Calculated properties

| compound | space group | theory | plasma frequency [eV] | rms Fermi velocity [×10⁵ m/s] | resistivity times mean free path [×10⁻¹⁶ Ω m²] | lowest plasma frequency [eV] | highest plasma frequency [eV] | resistivity times mean free path along best axis [×10⁻¹⁶ Ω m²] |
|---|---|---|---|---|---|---|---|---|
| CaYPdZn | #38 | r²SCAN | 3.77 | 4.52 | 16.5 | 3.59 | 3.91 | 15.4 |
| La₆Si₂Te₃Se | #12 | r²SCAN+rVV10 | 3.06 | 5.45 | 29.5 | 2.77 | 3.28 | 26.4 |
| Fe3Ni7 | C2/m | r²SCAN | 6.08 | 5.26 | 10.1 | 5.90 | 6.28 | 8.93 |
| Sr2CuZn2 | C2/m | r²SCAN | 3.26 | 4.38 | 22.6 | 2.48 | 3.79 | 17.3 |
| MgIrGa₄ | #51 | r²SCAN | 4.05 | 7.86 | 24.7 | 3.44 | 4.85 | 17.0 |
| ZrRh₂ | #12 | r²SCAN | 4.19 | 3.79 | 11.6 | 3.53 | 4.60 | 9.44 |
| Y3Mg3Cu2Ag | P-62m | r²SCAN | 3.76 | 3.89 | 15.1 | 3.20 | 4.70 | 9.05 |
| Fe₄Al₃B₂ | #123 | r²SCAN | 1.88 | 2.10 | 33.0 | 1.85 | 1.90 | 29.4 |